Simulation summary

Crystal, Symmetry, System, Theory, Remark, Result
aluminum oxide Al2O3, "R-3c, no. 167", "corundum lattice, sheared along [-1100] on the (0001) plane, remaining stresses kept at zero", DFT (r2SCAN), this method missed its lab check; in r2SCAN an instability sets in before the peak, ideal shear strength τ_max (first peak of true stress vs. strain) 23.4 GPa; ratio of ideal shear strength to shear modulus 0.155
InP, F-43m, "in shear on (110) along [1-10], other stresses relaxed", RPBE, the same calculation in r2SCAN missed its lab check; another distortion may set in much earlier, ideal shear strength τ_max (first peak of true stress vs. strain) 5.32 GPa
gallium nitride GaN, "P6_3mc, no. 186", "ordered alloy with scandium at a site fraction x = 1/2 on the gallium sublattice, WZ, GaScN2 cell, P3m1, net charge 0, full Sc (0001) planes, pure shear on the (10-10)[-12-10] slip system, other σ_ij relaxed", HSE06 on r2SCAN geometries, not checked against measurements; earlier instabilities weren't tested, ideal shear strength τ_max (estimated at the strain where the r2SCAN stress peaks) 8.64 GPa
Pt-Al compound PtAl2, "Fm-3m, no. 225", "fluorite structure, (001)[100] shear, other stress components relaxed", RPBE, the same calculation in r2SCAN missed its lab check; in r2SCAN an instability sets in before the peak, ideal shear strength τ_max (first peak of true stress vs. strain) 2.97 GPa
Si, "Fd-3m, no. 227", "sheared along [11-2] on (111), cell otherwise free to relax", DFT (PBEsol), the same calculation in r2SCAN missed its lab check, ideal shear strength τ_max (first peak of true stress vs. strain) 6.68 GPa
C, Fd-3m, "in shear on (110) along [1-10], other stresses relaxed", RPBE, the same calculation in r2SCAN missed its lab check; another distortion may set in much earlier, ideal shear strength τ_max (first peak of true stress vs. strain) 126.7 GPa
magnesium oxide MgO, "Fm-3m, no. 225", "sheared along [11-2] on (111), cell otherwise free to relax", HSE06 on r2SCAN geometries, the same calculation in r2SCAN missed its lab check; in r2SCAN an instability sets in before the peak, ideal shear strength τ_max (estimated at the strain where the r2SCAN stress peaks) 29.1 GPa
Rh-Al compound RhAl, "Pm-3m, no. 221", "sheared along [-1-11] on (112), cell otherwise free to relax", DFT (r2SCAN), this method missed its lab check, ideal shear strength τ_max (first peak of true stress vs. strain) 13.8 GPa; ratio of ideal shear strength to shear modulus 0.118
Cu, "Fm-3m, no. 225", "(111)[11-2] shear at a constant hydrostatic pressure of 4 GPa, other stress components relaxed, stress and strain relative to the hydrostatic state", DFT (r2SCAN), not checked against measurements, ideal shear strength τ_max (first peak of true stress vs. strain) 2.50 GPa; critical engineering shear strain at the stress peak 14 %
GaAs, F-43m, "under a constant hydrostatic pressure of 4 GPa, in shear on (111) along [11-2], other stresses relaxed, stress and strain counted from the hydrostatic state", DFT (r2SCAN), not checked against measurements, ideal shear strength τ_max (first peak of true stress vs. strain) 5.92 GPa; critical engineering shear strain at the stress peak 31.5 %
aluminum nitride AlN, "P6_3mc, no. 186", "wurtzite-type, sheared along [2-1-10] on (0001) with the remaining stresses relaxed to zero", HSE06 on r2SCAN geometries, the same calculation in r2SCAN missed its lab check, ideal shear strength τ_max (estimated at the strain where the r2SCAN stress peaks) 20.0 GPa
aluminum arsenide AlAs, "F-43m, no. 216", "sheared along [11-2] on (111), cell otherwise free to relax", DFT (PBEsol), the same calculation in r2SCAN missed its lab check; another distortion may set in much earlier, ideal shear strength τ_max (first peak of true stress vs. strain) 4.74 GPa
Nb, Im-3m, "in shear on (112) along [-1-11], other stresses relaxed", DFT (PBEsol), the same calculation in r2SCAN missed its lab check, ideal shear strength τ_max (first peak of true stress vs. strain) 7.01 GPa
niobium nitride NbN, "Fm-3m, no. 225", "sheared along [110] on (001), cell otherwise free to relax", DFT (r2SCAN), "this method missed its lab check; in r2SCAN the structure is unstable, or nearly so, even before it's strained; another distortion may set in much earlier; earlier instabilities weren't tested", ideal shear strength τ_max (first peak of true stress vs. strain) 29.3 GPa; ratio of ideal shear strength to shear modulus 0.447
titanium nitride TiN, "Fm-3m, no. 225", "(110)[1-10] shear at a constant hydrostatic pressure of 8 GPa, other stress components relaxed, stress and strain relative to the hydrostatic state", DFT (PBEsol), not checked against measurements; in r2SCAN an instability sets in before the peak, ideal shear strength τ_max (first peak of true stress vs. strain) 37.7 GPa; critical engineering shear strain at the stress peak 21 %
Ni-Al compound NiAl, "Pm-3m, no. 221", "sheared along [11-1] on (123), cell otherwise free to relax", DFT (r2SCAN), this method missed its lab check, ideal shear strength τ_max (first peak of true stress vs. strain) 12.2 GPa; ratio of ideal shear strength to shear modulus 0.222
Ge, Fd-3m, "in shear on (110) along [1-10], other stresses relaxed", DFT (r2SCAN), this method missed its lab check, ideal shear strength τ_max (first peak of true stress vs. strain) 7.27 GPa; ratio of ideal shear strength to shear modulus 0.180
Pt, "Fm-3m, no. 225", "sheared along [100] on (001), cell otherwise free to relax", DFT (r2SCAN), "this method missed its lab check; a lower, probably false magnetic state was set aside; so low a stress is rough, and there may be a later peak; sensitive to the electronic smearing", ideal shear strength τ_max (first peak of true stress vs. strain) 1.45 GPa; ratio of ideal shear strength to shear modulus 0.028
tungsten silicide WSi2, "I4/mmm, no. 139", "C11b, [110](001) shear, all other σ_ij = 0", DFT (PBEsol), the same calculation in r2SCAN missed its lab check, ideal shear strength τ_max (first peak of true stress vs. strain) 37.3 GPa
lanthanum oxide La2O3, "P-3m1, no. 164", "A-type structure, in shear on (10-11) along [-12-10], other stresses relaxed", RPBE, "the same calculation in r2SCAN missed its lab check; the indices depend on the axes' setting, which may be turned 180° about c from the usual one", ideal shear strength τ_max (first peak of true stress vs. strain) 3.87 GPa
Au, "Fm-3m, no. 225", "sheared along [11-2] on (111), cell otherwise free to relax", DFT (PBEsol), "the same calculation in r2SCAN missed its lab check; so low a stress is rough, and there may be a later peak", ideal shear strength τ_max (first peak of true stress vs. strain) 0.72 GPa
Al, Fm-3m, "in shear on (111) along [11-2], other stresses relaxed", DFT (PBEsol), the same calculation in r2SCAN missed its lab check; in r2SCAN an instability sets in before the peak, ideal shear strength τ_max (first peak of true stress vs. strain) 3.36 GPa
Ta, "Im-3m, no. 229", "(112)[-1-11] shear at a constant hydrostatic pressure of 4 GPa, other stress components relaxed, stress and strain relative to the hydrostatic state", RPBE, not checked against measurements; in r2SCAN an instability sets in before the peak, ideal shear strength τ_max (first peak of true stress vs. strain) 6.42 GPa; critical engineering shear strain at the stress peak 19.3 %
W, "Im-3m, no. 229", "sheared along [11-1] on (112), cell otherwise free to relax", DFT (PBEsol), the same calculation in r2SCAN missed its lab check; in r2SCAN an instability sets in before the peak, ideal shear strength τ_max (first peak of true stress vs. strain) 27.3 GPa